Computed values

Within HSE06, sulvanite Cu3VS4 (P-43m) is found to have a theoretical least direct gap of 2.38 eV.
trigonal NbO<sub>2</sub>F (No. 152) was studied in r2SCAN+rVV10, where its bulk modulus equals 104 GPa. In the lab, NbO2F (Pm-3m) shows a bulk modulus of 24.8 GPa.
Within HSE06, monoclinic TlV<sub>3</sub>O<sub>8</sub> (No. 11) is found to have a theoretical least direct gap of 2.62 eV and a theoretical band gap with spin-orbit coupling of 2.62 eV.
orthorhombic CsMgScSe<sub>3</sub> (No. 63) was studied in G₀W₀@r2SCAN, where its theoretical band gap by G0W0 equals 3.56 eV.